Simulation summary

According to r2SCAN meta-GGA, Mg₂RhAu in Fm3̄m, #225 has a plasma frequency ωp of 6.52 eV, an rms Fermi velocity ⟨v_F²⟩^(1/2) of 6.88 ×10⁵ m/s and a resistivity–mean free path product (ρλ) of 8.92 ×10⁻¹⁶ Ω m².
According to r2SCAN meta-GGA, YTiCo in P4/nmm, #129 has a principal component of the electric field gradient at the yttrium site of 0.79 ×10²¹ V/m², an EFG asymmetry parameter η at the Y site of 0.00, a principal component of the electric field gradient at the titanium site of 3.04 ×10²¹ V/m², an EFG asymmetry parameter η at the Ti site of 0.00, an abs(CQ) for Ti of 18.2 MHz and a highest nuclear quadrupole resonance frequency of titanium of 3.90 MHz.
According to r2SCAN meta-GGA, RhIn₅ in Pmma, #51 has a mean Rh Bader volume of 20.6 Å3 and a mean In Bader volume of 23.1 Å3.
According to r2SCAN meta-GGA, Zr₂RuIr₃Si₄ in P4̄m2, #115 has an imaginary part of the interband dielectric function at 0.5 eV of 38, an imaginary part of the interband dielectric function at 0.75 eV of 34, an imaginary part of the interband dielectric function at 1 eV of 30, an imaginary part of the interband dielectric function at 1.25 eV of 21, an imaginary part of the interband dielectric function at 1.5 eV of 16 and an imaginary part of the interband dielectric function at 2 eV of 15.
At the r2SCAN meta-GGA level, PaU₂S₆ in Immm, #71 shows an average volume per atom of 23 Å³/atom.
According to r2SCAN meta-GGA, V2WMoC3 in Cm has a mean V Bader volume of 8.3 Å3, a mean W Bader volume of 14.1 Å3, a mean Mo Bader volume of 13.4 Å3 and a mean C Bader volume of 9.9 Å3.
According to r2SCAN meta-GGA, Sr₂CuZnGa₂ in Ibam, #72 has a worst-axis resistivity scaling figure of merit ρ0 × λ of 99.0 ×10⁻¹⁶ Ω m².
At the r2SCAN meta-GGA level, NbW₅Mo₂ in I4/mmm, #139 shows a Re(ε) at 633 nm of 0.44 and an imaginary part of the dielectric constant at a wavelength of 633 nm of 28.